With HSE06, we obtain for Ba2 C1 Cl2 N2 (space group #12) an elastic-constant Debye temperature TD of 217.5 K.
Calculations on ordered AgGe0.5Si0.5Te2 (space group #42) with PBEsol yield an elastic-constant Debye temperature TD of 169.1 K.
With PET-OMAD-S (machine-learned potential), we obtain for ordered In0.5Al0.5N (space group #25) an elastic-constant Debye temperature TD of 513.5 K.
Calculations on ordered Si0.5Sn0.5 (space group #51) with r²SCAN yield an elastic-constant Debye temperature TD of 324.8 K.
Calculations on Ac1 Cs2 La1 Se4 (space group #10) with PET-MAD-S 1.6 (machine-learned potential) yield an elastic-constant Debye temperature TD of 192.4 K.
With PBEsol, we obtain for As6 Ga4 In3 P1 (space group #8) an elastic-constant Debye temperature TD of 292.8 K.
Calculations on In1 Rb1 S4 Y2 (space group #187) with PBEsol+SOC yield an elastic-constant Debye temperature TD of 287.2 K.
With PBEsol, we obtain for Cu1 In1 Si1 Te4 (space group #82) an elastic-constant Debye temperature TD of 183.1 K.
With PBEsol, we obtain for Cs2TaOCl5 (space group I4mm) an elastic-constant Debye temperature TD of 133.7 K.
With PBEsol, we obtain for Ag1 Cu2 Mg1 (space group #139) an elastic-constant Debye temperature TD of 322.1 K.
Calculations on Ta2VCo2Ni (space group C2/m) with HSE06 yield an elastic-constant Debye temperature TD of 460.3 K.
Calculations on TaZr2TiN4 (space group Pmm2) with PBEsol yield an elastic-constant Debye temperature TD of 625.8 K.
With PET-MAD-S 1.6 (machine-learned potential), we obtain for In3Ga2As5 (space group Imm2) an elastic-constant Debye temperature TD of 265.3 K.
Calculations on Hf1 Li2 (space group #191) with PBEsol yield an elastic-constant Debye temperature TD of 264.1 K.
Calculations on Au2 Pd3 Zr1 (space group #65) with PBEsol yield an elastic-constant Debye temperature TD of 300.8 K.
Calculations on TlZrS2Cl (space group P21/m) with HISS yield an elastic-constant Debye temperature TD of 176.6 K.
With PBEsol, we obtain for N4 Nb1 W2 Zr1 (space group #25) an elastic-constant Debye temperature TD of 601.0 K.
Calculations on Al1 Ni3 Pt4 (space group #139) with EAM (force field) yield an elastic-constant Debye temperature TD of 273.0 K.
Calculations on Zn1 Zr3 (space group #47) with HSE06 yield an elastic-constant Debye temperature TD of 237.9 K.
With PBEsol, we obtain for In1 O4 W1 (space group #65) an elastic-constant Debye temperature TD of 451.1 K.
With PBEsol, we obtain for Au1 Cu2 Se4 V1 (space group #111) an elastic-constant Debye temperature TD of 210.6 K.
With HISS, we obtain for La2AsSe (space group P4/mmm) an elastic-constant Debye temperature TD of 290.6 K.
With N12, we obtain for As1 La2 Te1 (space group #123) an elastic-constant Debye temperature TD of 239.0 K.
With PET-OMAD-S (machine-learned potential), we obtain for ordered In1.5Ga0.5NAs (space group #38) an elastic-constant Debye temperature TD of 264.3 K.
Calculations on magnesium metasilicate (space group #155) with LDA yield an elastic-constant Debye temperature TD of 956.6 K. Experiment gives MgSiO3 (enstatite, Pbca) a Debye temperature of 719 K.
Calculations on NaS2F2 (space group C2/m) with PBEsol yield an elastic-constant Debye temperature TD of 326.1 K.
With PBEsol, we obtain for ordered RbNa0.5Li0.5ZnSe2 (space group #21) an elastic-constant Debye temperature TD of 208.0 K.
With PBEsol, we obtain for CuNi3Al4 (space group Cmmm) an elastic-constant Debye temperature TD of 519.7 K.
With PBEsol, we obtain for Ga1 Ge1 Sb2 (space group #166) an elastic-constant Debye temperature TD of 226.5 K.
Calculations on Cr1 Ir2 (space group #12) with MACE-MPA-0 (machine-learned potential) yield an elastic-constant Debye temperature TD of 443.1 K.
Calculations on As2 Ba1 P1 (space group #12) with PBEsol yield an elastic-constant Debye temperature TD of 238.8 K.
Calculations on Pb2CuS3 (space group Immm) with PBEsol yield an elastic-constant Debye temperature TD of 232.0 K.